Calculated properties

beta-gallia [C2/m, No. 12], Ca_Ga, gallium site having 6 oxygen neighbours, mean distance 2.00 Å, excess of spin-up over spin-down worth 2 μB at charge +1 and 1 μB at charge 0, charge 0 relaxed to a metastable form | HSE (remark: the carrier changes its orbital on the way; from an extrapolated curve; such barriers missed their lab check, and real ones can be far lower) | Marcus-theory energy barrier to electron capture, initial charge +1: 1.67 eV
4H-silicon carbide, complex formed by substitutional Mg on the Si site and substitutional vanadium on the Si site, 4H polytype, charge 0, Cs symmetry, local vibrational mode: the 2nd highest of 3, mostly of atoms other than the defect's Mg, in a phonon gap | HSE06 at r²SCAN's lattice (remark: its lab check passed, but had no case like this) | harmonic vibrational frequency (96-site supercell, single k-point): 709 cm-1
wurtzite AlN [P63mc], Be on Al's site next to a vacancy of N, net spin 0 μB at charge +2 and 1 μB at charge +1 | r²SCAN (remark: such barriers missed their lab check, and real ones can be far lower) | Marcus-theory energy barrier to electron capture, initial charge +2: 1.48 eV | classical h⁺ capture barrier (CCD curve crossing, q_initial = +1): 0.02 eV | Marcus barrier height for hole trapping at the defect with charge +1: 0.02 eV
reaction Rh(acac)(cod)(g) + 22 HCOOH(g) → Rh(s) + 35 CO(g) + 41/2 H2(g) + 11 H2O(g), acac: acetylacetonate, cod: 1,5-cyclooctadiene | CCSD(T) with measured sublimation enthalpies | heat of reaction at 298 K (ΔH): 20.43 eV